DFT results

[r²SCAN] CoGdPbSi₂ in No. 40 (remark: doubtful: it includes the strain energy of another functional's geometry): ΔE vs. I4mm order = -40.14 meV/atom